on Ru(101̄5), the step Ru(cyclo-CH₂CHCHCHCHCH)(C₆H₆)(a) → Ru(C₆H₆)(a) + cyclo-CH₂CHCHCHCHCH(a) | harmonic transition-state theory on optB88-vdW//rev-vdW-DF2 (remark: the same calculation in rev-vdW-DF2 missed its lab check on barriers; an adsorbate's ring lies on the surface, and has nearly left its metal) | decadic logarithm of the forward rate coefficient in s⁻¹ at 200 °C: 8.7 | decadic logarithm of the forward rate coefficient in s⁻¹ at 300 °C: 9.5 | decadic logarithm of the forward rate coefficient in s⁻¹ at 400 °C: 10.1
COH* → OH* + C* over the Si-terminated HfSi(210) surface, axes b < c < a | harmonic transition-state theory on optB88-vdW//rev-vdW-DF2 (remark: the same calculation in rev-vdW-DF2 missed its lab check on barriers) | decadic logarithm of the forward rate coefficient in s⁻¹ at 200 °C: 7.6 | decadic logarithm of the forward rate coefficient in s⁻¹ at 300 °C: 8.6 | decadic logarithm of the forward rate coefficient in s⁻¹ at 400 °C: 9.3
reaction MoO2(acac)2* → MoO2(CH3C(O)CC(CH3)O)(acac)* + H* on Mo(110) precovered with 14.3 Al per nm², 1.75 nm² cell, acac: acetylacetonate | harmonic transition-state theory on RPBE//rev-vdW-DF2 (remark: the barrier may be too high, as the path starts above the reactants' lowest state; may be too fast, as any rise to the separated fragments isn't counted) | decadic logarithm of the forward rate coefficient in s⁻¹ at 200 °C: 5.3 | decadic logarithm of the forward rate coefficient in s⁻¹ at 300 °C: 6.8 | decadic logarithm of the forward rate coefficient in s⁻¹ at 400 °C: 7.8 | log10 of the reactive sticking coefficient at 300 °C: 0.0
the reaction Sc(N(CH3)2)3* → Sc(CH3NCH2)(N(CH3)2)2* + H* on Sc/Si-terminated ScSi(010) (axes c < a < b) | harmonic transition-state theory on RPBE//rev-vdW-DF2 (remark: the barrier may be too low, as DFT didn't follow the whole path) | decadic logarithm of the forward rate coefficient in s⁻¹ at 200 °C: 4.7 | decadic logarithm of the forward rate coefficient in s⁻¹ at 300 °C: 6.1 | decadic logarithm of the forward rate coefficient in s⁻¹ at 400 °C: 7.0 | log10 of the reverse rate constant in s⁻¹ at 300 °C, per site at unit coverages: 0.9 | log10 of the reactive sticking coefficient at 300 °C: 0.0
on Ir(111), the step Ir(cyclo-CCHCHCHCH)(CO)₂(a) → Ir(CO)₂(a) + cyclo-CCHCHCHCH(a) | harmonic transition-state theory on rev-vdW-DF2 (remark: this method missed its lab check on barriers; an adsorbate's ring lies on the surface, and has nearly left its metal) | decadic logarithm of the forward rate coefficient in s⁻¹ at 200 °C: 4.6 | decadic logarithm of the forward rate coefficient in s⁻¹ at 300 °C: 6.2 | decadic logarithm of the forward rate coefficient in s⁻¹ at 400 °C: 7.4
reaction RuCl₂(CO)₃* + Al* → RuCl(CO)₃* + AlCl* on Al-terminated RuAl(100) precovered with 14.9 Al per nm², in-plane cell area 1.61 nm² | harmonic transition-state theory on r2SCAN+rVV10//rev-vdW-DF2 (remark: the same calculation in rev-vdW-DF2 missed its lab check on clean surfaces' barriers; the surface itself rearranges; it may split as it lands; the layer is metastable; no saddle was found on the path; may be too fast, as any rise to the separated fragments isn't counted) | log10 of the forward rate coefficient in s⁻¹ per surface site at 200 °C, for unit coverages of the reactants: 9.1 | log10 of the forward rate coefficient in s⁻¹ per surface site at 300 °C, for unit coverages of the reactants: 9.9 | log10 of the forward rate coefficient in s⁻¹ per surface site at 400 °C, for unit coverages of the reactants: 10.4
step CH₂CCHCC* → CH₂CCH* + C2* on the (001) surface of η2-CuAl (b < c < a) with Al/Cu termination | harmonic transition-state theory on r2SCAN+rVV10//rev-vdW-DF2 (remark: the same calculation in rev-vdW-DF2 missed its lab check on barriers; the surface itself rearranges) | decadic logarithm of the forward rate coefficient in s⁻¹ at 200 °C: -4.7 | decadic logarithm of the forward rate coefficient in s⁻¹ at 300 °C: -1.6 | decadic logarithm of the forward rate coefficient in s⁻¹ at 400 °C: 0.5 | log10 of the reverse rate constant in s⁻¹ at 300 °C, per site at unit coverages: 2.6
I atom transfer from adsorbed AlF₂I to the Al-terminated Ni₂Al₃(101̄1) surface, leaving AlF₂* | harmonic transition-state theory on RPBE//rev-vdW-DF2 | decadic logarithm of the forward rate coefficient in s⁻¹ at 200 °C: 9.8 | decadic logarithm of the forward rate coefficient in s⁻¹ at 300 °C: 10.3 | decadic logarithm of the forward rate coefficient in s⁻¹ at 400 °C: 10.7 | log10 of the reverse rate constant in s⁻¹ at 300 °C, per site at unit coverages: 9.4 | log10 of the reactive sticking coefficient at 300 °C: 0.0
the reaction CH3CHCH2* → CH2CHCH2* + H* on Pt(111) | harmonic transition-state theory on optB88-vdW//rev-vdW-DF2 (remark: the same calculation in rev-vdW-DF2 missed its lab check on barriers) | decadic logarithm of the forward rate coefficient in s⁻¹ at 200 °C: 4.4 | decadic logarithm of the forward rate coefficient in s⁻¹ at 300 °C: 5.8 | decadic logarithm of the forward rate coefficient in s⁻¹ at 400 °C: 6.8 | log10 of the reverse rate constant in s⁻¹ at 300 °C, per site at unit coverages: 4.8 | log10 of the reactive sticking coefficient at 300 °C: -0.1
the reaction WOF* → WF* + O* on Si-terminated tetragonal WSi2(112) precovered with 9.6 O per nm², 1.24 nm² cell | harmonic transition-state theory on optB88-vdW//rev-vdW-DF2 (remark: the same calculation in rev-vdW-DF2 missed its lab check on clean surfaces' barriers; the surface itself rearranges; the layer rearranges into a higher form than its reference, and a lower one may exist; the layer has a lower arrangement that the search missed; the barrier may be too high, as the path starts above the reactants' lowest state; the saddle has no imaginary mode on a rigid slab; the search may have missed a lower arrangement of the layer; may include a further rebuilding of the surface; the barrier may be too low, as DFT didn't follow the whole path) | decadic logarithm of the forward rate coefficient in s⁻¹ at 200 °C: -9.5 | decadic logarithm of the forward rate coefficient in s⁻¹ at 300 °C: -5.6 | decadic logarithm of the forward rate coefficient in s⁻¹ at 400 °C: -2.9
CH₃N(CH₃)CH₂C(CH₂)O(ads) → CH₃N(CH₃)CHC(CH₂)O(ads) + H(ads) on NiSi(010) (Ni/Si termination, b < a < c) | harmonic transition-state theory on optB88-vdW//rev-vdW-DF2 (remark: the same calculation in rev-vdW-DF2 missed its lab check on barriers) | decadic logarithm of the forward rate coefficient in s⁻¹ at 200 °C: 8.8 | decadic logarithm of the forward rate coefficient in s⁻¹ at 300 °C: 9.9 | decadic logarithm of the forward rate coefficient in s⁻¹ at 400 °C: 10.6 | log10 of the reverse rate constant in s⁻¹ at 300 °C, per site at unit coverages: 4.0
the reaction Rh(MeCp)(chd)* → Rh(cyclo[CH2CHCHCHCHCH])(MeCp)* + H* on Rh(211) precovered with 7.9 O per nm², 1.78 nm² cell, chd: 1,3-cyclohexadiene | harmonic transition-state theory on RPBE//rev-vdW-DF2 (remark: the layer rearranges into a higher form than its reference, and a lower one may exist; an adsorbate's ring lies on the surface, and has nearly left its metal; the surface itself rearranges; may be too fast, as any rise to the separated fragments isn't counted; the reactant is unbound in this method, so this means little) | decadic logarithm of the forward rate coefficient in s⁻¹ at 200 °C: -7.2 | decadic logarithm of the forward rate coefficient in s⁻¹ at 300 °C: -4.0 | decadic logarithm of the forward rate coefficient in s⁻¹ at 400 °C: -1.7
reaction Zr(CH3O)(MeCp)2(CH3)* → Zr(cyclo[C(CH2)CHCHCHCH])(CH3O)(MeCp)(CH3)* + H* on Si-terminated ZrSi2(021) (axes c < a < b) | harmonic transition-state theory on RPBE//rev-vdW-DF2 | decadic logarithm of the forward rate coefficient in s⁻¹ at 200 °C: -4.1 | decadic logarithm of the forward rate coefficient in s⁻¹ at 300 °C: -1.2 | decadic logarithm of the forward rate coefficient in s⁻¹ at 400 °C: 0.9 | log10 of the reverse rate constant in s⁻¹ at 300 °C, per site at unit coverages: -3.8 | log10 of the reactive sticking coefficient at 300 °C: -21.8
H atom transfer from adsorbed CH₃C(CH₂)NC(CH₃)NCH(CH₂)CH₂ to the Al-terminated NiAl(100) surface, leaving CH₂CH(CH₂)NC(CH₃)NC(CH₂)CH₂* | harmonic transition-state theory on rev-vdW-DF2 (remark: this method missed its lab check on barriers) | decadic logarithm of the forward rate coefficient in s⁻¹ at 200 °C: 7.3 | decadic logarithm of the forward rate coefficient in s⁻¹ at 300 °C: 8.3 | decadic logarithm of the forward rate coefficient in s⁻¹ at 400 °C: 9.1 | log10 of the reverse rate constant in s⁻¹ at 300 °C, per site at unit coverages: 2.9
reaction AlH3(N(CH3)3)* → AlH3* + N(CH3)3* on Al/Rh-terminated RhAl(110) precovered with 3.0 PF3 per nm², in-plane cell area 1.01 nm² | harmonic transition-state theory on r2SCAN+rVV10//rev-vdW-DF2 (remark: the same calculation in rev-vdW-DF2 missed its lab check on clean surfaces' barriers; no saddle, and the path may rise further; may be too fast, as any rise to the separated fragments isn't counted) | decadic logarithm of the forward rate coefficient in s⁻¹ at 200 °C: 0.2 | decadic logarithm of the forward rate coefficient in s⁻¹ at 300 °C: 2.7 | decadic logarithm of the forward rate coefficient in s⁻¹ at 400 °C: 4.5 | log10(s_r) at 300 °C, with s_r the reactive sticking coefficient without blocking by the layer: 0.0
reaction Cu(P(CH3)3)(acac)* + H* → Cu(P(CH3)3)* + Hacac* on Al-terminated θ-CuAl2(001) precovered with 16.4 H per nm², 1.83 nm² cell, Hacac: acetylacetone (enol), acac: acetylacetonate | harmonic transition-state theory on RPBE//rev-vdW-DF2 (remark: the surface itself rearranges; a bond is so stretched that an adsorbate may be little more than its pieces; the layer rearranges into a higher form than its reference, and a lower one may exist; an adsorbed state may be short-lived; it may split as it lands; the barrier may be far too high, as the path may not begin at the reactant's lowest pose; may include a further rebuilding of the surface; only an estimate, as no saddle converged; may be too fast, as any rise to the separated fragments isn't counted) | log10 of the forward rate coefficient in s⁻¹ per surface site at 200 °C, for unit coverages of the reactants: -5.3 | log10 of the forward rate coefficient in s⁻¹ per surface site at 300 °C, for unit coverages of the reactants: -2.0 | log10 of the forward rate coefficient in s⁻¹ per surface site at 400 °C, for unit coverages of the reactants: 0.4
elementary step Mo(NH₂)(PF₃)₂* → Mo(PF₃)₂* + NH₂* on the Mo/N termination of β-Mo₂N(001) | harmonic transition-state theory on r2SCAN+rVV10//rev-vdW-DF2 (remark: the same calculation in rev-vdW-DF2 missed its lab check on barriers) | decadic logarithm of the forward rate coefficient in s⁻¹ at 200 °C: 4.2 | decadic logarithm of the forward rate coefficient in s⁻¹ at 300 °C: 5.9 | decadic logarithm of the forward rate coefficient in s⁻¹ at 400 °C: 7.1 | log10 of the reverse rate constant in s⁻¹ at 300 °C, per site at unit coverages: 7.6
reaction Ti(CH3NCH2)* → Ti* + CH3NCH2* on Si/Ti-terminated C54-TiSi2(131) (axes a < b < c) | harmonic transition-state theory on r2SCAN+rVV10//rev-vdW-DF2 (remark: the same calculation in rev-vdW-DF2 missed its lab check on barriers; no saddle was found on the path) | decadic logarithm of the forward rate coefficient in s⁻¹ at 200 °C: 5.6 | decadic logarithm of the forward rate coefficient in s⁻¹ at 300 °C: 7.0 | decadic logarithm of the forward rate coefficient in s⁻¹ at 400 °C: 8.0 | log10 of the reverse rate constant in s⁻¹ at 300 °C, per site at unit coverages: 11.2
H atom transfer from adsorbed AlH(CH₃)₂Cl to the Al-terminated Al₃Ta(110) surface, leaving Al(CH₃)₂Cl* | harmonic transition-state theory on RPBE//rev-vdW-DF2 | decadic logarithm of the forward rate coefficient in s⁻¹ at 200 °C: 4.3 | decadic logarithm of the forward rate coefficient in s⁻¹ at 300 °C: 5.6 | decadic logarithm of the forward rate coefficient in s⁻¹ at 400 °C: 6.5 | log10 of the reverse rate constant in s⁻¹ at 300 °C, per site at unit coverages: 8.9
cleavage of SiHCl₃* into SiHCl₂* and Cl* on CsCl-structured RuSi(110) with Ru/Si termination and 12.3 preadsorbed O per nm², in-plane cell area 0.97 nm² | harmonic transition-state theory on optB88-vdW//rev-vdW-DF2 (remark: the same calculation in rev-vdW-DF2 missed its lab check on clean surfaces' barriers; the surface itself rearranges; the layer rearranges into a lower form than its reference; the layer has a lower arrangement that the search missed; the barrier may be too high, as the path starts above the reactants' lowest state; counts from the reactant's rearranged layer; the top may be too high, as its layer is in a higher form than the reactant's; the search may have missed a lower arrangement of the layer; may include a further rebuilding of the surface) | decadic logarithm of the forward rate coefficient in s⁻¹ at 200 °C: -20.0 | decadic logarithm of the forward rate coefficient in s⁻¹ at 300 °C: -14.4 | decadic logarithm of the forward rate coefficient in s⁻¹ at 400 °C: -10.5
chlorine loss from adsorbed MoCl₅ (MoCl₅* → MoCl₄* + Cl*) on the Mo/Si-terminated (110) slab of tetragonal MoSi₂ | harmonic transition-state theory on optB88-vdW//rev-vdW-DF2 (remark: the same calculation in rev-vdW-DF2 missed its lab check on barriers) | decadic logarithm of the forward rate coefficient in s⁻¹ at 200 °C: 8.8 | decadic logarithm of the forward rate coefficient in s⁻¹ at 300 °C: 9.6 | decadic logarithm of the forward rate coefficient in s⁻¹ at 400 °C: 10.1 | log10 of the reverse rate constant in s⁻¹ at 300 °C, per site at unit coverages: 4.1 | log10 of the reactive sticking coefficient at 300 °C: 0.0
elementary step SiCH₃* → CH₃* + Si* on the Si-terminated (110) surface of Mo₅Si₃ | harmonic transition-state theory on optB88-vdW//rev-vdW-DF2 (remark: the same calculation in rev-vdW-DF2 missed its lab check on barriers; a much lower path may exist) | decadic logarithm of the forward rate coefficient in s⁻¹ at 200 °C: -3.5 | decadic logarithm of the forward rate coefficient in s⁻¹ at 300 °C: -0.8 | decadic logarithm of the forward rate coefficient in s⁻¹ at 400 °C: 1.2 | log10 of the reverse rate constant in s⁻¹ at 300 °C, per site at unit coverages: 5.4
Al(N(CH₃)₂)2(EtCp)(ads) → Al(N(CH₃)₂)2(ads) + EtCp(ads) on CoAl(110) with mixed Al/Co termination | harmonic transition-state theory on optB88-vdW//rev-vdW-DF2 (remark: the same calculation in rev-vdW-DF2 missed its lab check on barriers; an adsorbate's ring lies on the surface, and has nearly left its metal) | decadic logarithm of the forward rate coefficient in s⁻¹ at 200 °C: 9.6 | decadic logarithm of the forward rate coefficient in s⁻¹ at 300 °C: 10.3 | decadic logarithm of the forward rate coefficient in s⁻¹ at 400 °C: 10.9
the reaction Hf(cyclo[CCHCHCHCH])(Cp)* → Hf(cyclo[CCHCHCHCH])* + (Cp)* on Hf/N-terminated HfN(100) | harmonic transition-state theory on optB88-vdW//rev-vdW-DF2 (remark: the same calculation in rev-vdW-DF2 missed its lab check on barriers; DFT didn't follow the whole path) | decadic logarithm of the forward rate coefficient in s⁻¹ at 200 °C: -0.4 | decadic logarithm of the forward rate coefficient in s⁻¹ at 300 °C: 1.9 | decadic logarithm of the forward rate coefficient in s⁻¹ at 400 °C: 3.5